Computed values

When the acetic acid/Cu(111) adsorption system with a clean substrate surface (non-dissociative adsorption, θ = 1.14 nm⁻²) is calculated with vdW-DF2, the shortest interfacial O-Cu bond, adsorbate O to substrate Cu is 2.33 angstrom.